Simulation summary

Calculations on gaseous FeH(CO)2 (name: dicarbonylhydridoiron) with ωB97X-D3(BJ) (remark: a ground state's spin is unsure) yield a d(Fe–H) of 1.636 angstrom, a minimum center–ligand bond length r(Fe–C) of 1.922 angstrom, a center-to-ligand d_max(Fe–C) of 1.959 angstrom, a θ_C-Fe-C of 112 deg, a C-Fe-H bond angle (min.) of 105 deg and a maximum bond angle θ(C-Fe-H) of 143 deg.